First-principles data

atomic phosphorus adsorbed on IrAl(110) exposing both Al and Ir atoms / optB88-vdW//rev-vdW-DF2 (remark: the same calculation in rev-vdW-DF2 missed its lab check) / ΔE_form (ref. PH3(g) and H2(g)): -1.25 eV
amorphous indium gallium zinc oxide with an atomic ratio of In:Ga:Zn = 1:3:2, 36 Ga atoms, sample 2, generated by quenching, no defect introduced / r2SCAN (remark: such values missed their lab check; a learned potential made the glass) / mean absolute ⁷¹Ga quadrupolar coupling constant C_Q over all sites: 16.1 MHz / mean absolute ⁷¹Ga C_Q of the 31 GaO4 sites: 15.1 MHz / mean absolute ⁷¹Ga C_Q of the 5 GaO5 sites: 22.3 MHz